Computed values

crystal	space group	functional	bulk modulus B [GPa]
PdCuAl2	P4/mmm	MACE-MPA-0 (machine-learned potential)	140
TaNb4Mo	Cmmm	GGA-PBEsol	199
In3Al3GaSbAs6	Cm	GGA-PBEsol	61
Ti3Ir2NiSi3	P-62m	MACE-MPA-0 (machine-learned potential)	175
MgBi2Te4	R-3m	rVV10	36
SrAuSn	P4/nmm	SevenNet-l3i5 (machine-learned potential)	35
HgCd2STe2	C2	PET-OMat-S (machine-learned potential)	33
LiIrTe2	R-3m	HSE06	48